{"compound": "gas-phase dissociation LaH(NEtMe)2 → LaH(NEtMe) + NEtMe", "method": "r2SCAN-D4//ωB97X-D3(BJ)", "remark": "not checked against measurements", "bond strength (BDE, 0 K) [eV]": 3.28}
{"compound": "the aqueous equilibrium [Ga(C3H2O4)2(H2O)2]⁻ + C3H2O4²⁻ ⇌ [Ga(C3H2O4)3]³⁻ + 2 H2O", "system": "ligand, in any protonation state: malonate", "method": "r2SCAN-D4/SMD//B3LYP-D4 with 12 explicit outer waters", "remark": "the same calculation in ωB97M-V/SMD missed its lab check; the method's mean absolute error on like measurements is 2.9 log units", "log₁₀ K_bind (25 °C)": -3.3}
{"compound": "alpha-alumina", "system": "calcium-fluorine pair (CaAl–FO), charge +2, spin 1, about C1 symmetry, nucleus: O with 4 Al at 1.88 to 2.15 Å and 1 O at 2.13 Å, with the most spin", "method": "DD-PBE0 on HSE06 geometries", "a_iso(¹⁷O) [MHz]": -32.3, "¹⁷O anisotropic hfi parameter (A∥ − a)/2 [MHz]": -41.2, "¹⁷O quadrupolar coupling constant CQ [MHz]": -8.75, "Voronoi spin population of the atom [electrons]": 0.499}
{"compound": "amorphous In-Ga-O with In:Ga = 1:5", "system": "O atom (bonded to 3 Ga; 3.58 Å from the defect) at interstitial H (charge +1; as a hydroxyl; nearest metals Ga at 2.4 Å, Ga at 2.5 Å, Ga at 2.9 Å, In at 3.0 Å and Ga at 3.1 Å)", "method": "HSE06 on r2SCAN geometries", "remark": "such values missed their lab check; a learned potential made the glass; includes a lasting rearrangement of the glass", "nuclear quadrupole coupling constant C_Q of ¹⁷O [MHz]": 4.53}
{"compound": "aluminum nitride", "system": "titanium-yttrium pair (TiAl–YAl), charge +1, atom: Ti with 4 N at 1.88 to 1.96 Å, part of the defect", "method": "r²SCAN", "QTAIM atomic charge of Ti in the ground state [e]": 1.98}
{"compound": "tungsten mononitride", "space_group": "Pm-3m, cubic", "system": "Mg impurity, chemical potentials bounded by the elemental phases or spontaneous vacancy formation, competing compounds not considered", "method": "RPBE on r2SCAN geometries", "remark": "not checked against measurements; this route is in doubt", "W-rich equilibrium activation enthalpy of interstitial diffusion, with its most stable site as the zero of energy [eV]": 7.20, "N-rich equilibrium activation enthalpy of interstitial diffusion, with its most stable site as the zero of energy [eV]": 7.20}
{"compound": "F-terminated Ge(111) (one F per surface Ge atom)", "system": "etch step (*Ge)2GeF2 + H(g) → (*Ge)GeHF2 + *Ge• (H• breaking the Ge-Ge back bond; once the site has reacted with 1 F2), simulation cell of 1.25 nm²", "method": "r2SCAN+rVV10", "remark": "an adsorbed atom starts beneath the surface", "d(Ge–H) of the new bond in the product [Å]": 1.52}
{"compound": "m-Hf₀.₅Zr₀.₅O₂ (001) slab in vacuum (P21/c, 6 cation layers)", "system": "Hf and Zr in alternate planes, 2×1 cell, bare, doped with 1 Ti for Hf per 53 Å² cell, dopants in the second cation layer at the face with the lower vacuum level before doping", "method": "r2SCAN on r2SCAN+rVV10 geometries", "remark": "not checked against measurements", "dissolution energy of rutile TiO₂ with displaced host cations forming monoclinic HfO₂ [eV per Ti]": 0.137, "vacuum-level shift on doping at the face where the level was initially higher minus that at the face where it was initially lower [eV]": 0.00}
{"compound": "amorphous In-Ga-Zn oxide (In:Ga:Zn = 5:1:6)", "system": "O atom (bonded to 1 In, 1 Ga and 1 Zn; to 1 In, 1 Ga and 2 Zn without the defect; 2.04 Å from the defect) at interstitial H (charge -1; as a hydroxyl; nearest metals Zn at 2.3 Å, In at 2.5 Å, Ga at 2.8 Å, In at 3.0 Å and Zn at 3.2 Å)", "method": "r²SCAN", "remark": "such values missed their lab check; a learned potential made the glass; it may ionize in a larger cell; metals trap two of the electrons, and in HSE06 such forms are almost never as stable as charge +1; includes a lasting rearrangement of the glass", "nuclear quadrupole coupling constant C_Q of ¹⁷O [MHz]": 4.53, "ηQ": 0.65}
{"compound": "anatase TiO2", "space_group": "I41/amd", "system": "Bi on Ti's site, net spin 0 μB at charge +1 and 1 μB at charge 0", "method": "HISS", "remark": "one charge is never the lowest (negative U); this method missed its lab check", "(1+/0) thermodynamic transition level above the valence band edge [eV]": 3.62, "(1+/0) thermodynamic transition level below the conduction band edge [eV]": 0.85}
{"compound": "hafnium nitride", "space_group": "Fm-3m, cubic", "system": "interstitial antimony atom (Sbᵢ)", "method": "optB86b-vdW on r2SCAN geometries", "remark": "not checked against measurements; it pushes an atom of N off its site", "solution energy of Sb relative to bulk Sb [eV]": 12.61}
{"compound": "MgZnO₂, Pmc2₁ phase, with 6.25% of Zn replaced by W (1.3 × 10^21 cm^-3)", "system": "ordered alloy, periodic array of neutral dopants, at the undoped r2SCAN lattice, site symmetry 1, no spin-orbit coupling", "method": "r²SCAN", "remark": "not checked against measurements; another form is close in energy, and other methods may prefer it; the conduction band edge is ill-defined", "shift due to doping of the lowest-lying minority-spin state of the split conduction band minimum (CBM) [eV]": -0.800, "minority-spin CB edge spectral weight in the lowest split component [%]": 45, "minority-spin CB edge shift (doped − undoped), second-lowest split level [eV]": 0.549, "minority-spin spectral weight of the second-lowest level of the split conduction band edge [%]": 48}